Computed values

We ran B2GP-PLYP-D3(BJ)//ωB97X-D3(BJ) on gaseous IrF2Cl2⁻ (triplet, anion of: dichlorodifluoroiridium) (remark: the singlet is spin-contaminated, so the true gap is probably about twice this) and found that its Eel(S = 0) − Eel(S = 1) is 0.40 eV. We ran ωB97M-V//PBE0-D3(BJ) on the gas-phase reaction MoF5Cl → MoF5 + Cl and found that its bond dissociation enthalpy at 298 K is 180.5 kJ/mol, its G(products) − G(reactants) at 298 K and 1 bar is 135 kJ/mol, its G(products) − G(reactants) at 500 K and 1 bar is 104 kJ/mol and its G(products) − G(reactants) at 700 K and 1 bar is 74 kJ/mol.